First-principles data

We ran r2SCAN on B2NP (P3m1, #156) and found that its hole conductivity effective mass (directional harmonic mean) is 0.310 m0, its Voigt–Reuss–Hill shear modulus is 194.1 GPa, its E_Hill is 451.9 GPa, its c11 is 464.7 GPa and its c12 is 103.7 GPa. When SnSi4C3Ge2 (P3m1, #156) is calculated with r2SCAN, the density of electronic states g(E) within roughly 0.2 eV on either side of the Fermi level is 0.223 states/eV per atom. When NbSnS2Se2 (Cm, #8) is calculated with r2SCAN+rVV10, the density of electronic states g(E) within roughly 0.2 eV on either side of the Fermi level is 0.410 states/eV per atom. When CsNiSnF7 (Cmcm, #63) is calculated with PBE+U, the ΔEf is -2.7 eV/atom. When ordered WS0.25Se1.75 (P3m1, #156) (biaxial ε∥ = +0.8%, (0001) plane) is calculated with GFN1-xTB (tight binding) (remark: doubtful), the electron effective mass is 0.65 m0. When ordered InSb0.5As0.5 (P-4m2, #115) (P = 4 GPa) is calculated with PET-OMat-S (machine-learned potential), the cell volume per atom is 31 Å³ per atom. We ran SevenNet-l3i5 (machine-learned potential) on antiperovskite Ca3SnO and found that its ΔEf is -1.6 eV/atom. When monoclinic NaOH (P21/m) (+1.5% biaxial strain in the (010) plane) is calculated with HSE06@PBE, the theoretical minimum direct band gap is 4.726 eV. We ran WC on a two-dimensional crystal of NbTe2 and found that its density of electronic states g(E) within roughly 0.2 eV on either side of the Fermi level is 1.028 states/eV per atom. When CaHoPd2 (Fm-3m, #225) (biaxial ε∥ = +3%, (001) plane) is calculated with PBEsol (remark: not the ground state), the magnetization M is 0.9 Bohr magnetons per atom. We ran SevenNet-0 (machine-learned potential) on rhombohedral KNbO3 (P = 2 GPa) and found that its lowest ω_opt(Γ) (< 0 if imaginary) is 161.8 1/cm. We ran HSE06@PBE on a two-dimensional crystal of Sb2Se2Te (isotropic in-plane strain of -0.8%) (remark: doubtful) and found that its ionization potential is 5.4 eV. When Sb2AsPF (C2/m) (-1% biaxial strain in the (001) plane) is calculated with PBE+D3(BJ), the unit-cell edge length a is 10.79 Å, the b is 3.878 Å, the unit cell dimension c is 11.32 Å, the density ρ is 5.709 g/cm³, the average distance from each atom to its closest neighbor is 2.375 Å and the d_min(As–first shell) is 2.465 Å. We ran PBEsol on ordered Mg0.5Zn0.5Se (P3m1, #156) (+0.75% uniaxial deformation along [0001]) and found that its εs is 9. When BaSb2O6 (P-31m) (+2.4% biaxial strain in the (0001) plane) is calculated with r2SCAN, the lowest ω_opt(Γ) (< 0 if imaginary) is 90.44 1/cm. We ran PBEsol on Li2La2Ti3O10 (I4/mmm) (at 4 GPa) and found that its cell volume per atom is 11 Å³ per atom.